Simulation summary

Ni2CoS6 in Pbca, temperature: 300 by r2SCAN meta-GGA (remark: without scattering by electrons or spins; metallic, and in good metals electrons carry most of the heat; the lattice part leaves out scattering by electrons, so may be too high) -> maximum directional lattice thermal conductivity at 300 K from the Boltzmann transport equation with r2SCAN 9.67 W/m-K, isotopically pure average lattice thermal conductivity at 300 K (r2SCAN, BTE) 9.23 W/m-K, BTE-calculated LTC along the a axis at 300 K using r2SCAN 7.74 W/m-K, lattice contribution to the thermal conductivity along b at 300 K (Boltzmann transport, r2SCAN meta-GGA) 9.67 W/m-K, κph ∥ c (300 K, BTE, r2SCAN) 9.62 W/m-K